* aluminum nitride (AlN), defect pair of substitutional Si on the Al site and substitutional C on the N site (Si_{Al}–C_{N}), in its lowest form at each charge: DD-r2SCAN (remark: not checked against measurements) relaxation volume ΔV_rel of the +1 charge state, Fermi energy at the valence band edge 0.5 Å3, relaxation volume at charge +1, Fermi level at the bottom of the conduction band 7.5 Å3, dΔE_f/dε for (001) in-plane biaxial strain (positive in tension), q = +1, ε_F = 0 at the VBM 42 meV/%, minimum ∂E_form/∂ε over orientations, uniaxial tension along [100] with lateral relaxation, charge state +1, Fermi level at E_v 13 meV/%, formation energy change per unit tensile strain under [100] uniaxial stress, highest value over orientations, q = +1, E_F at the valence band maximum 19 meV/%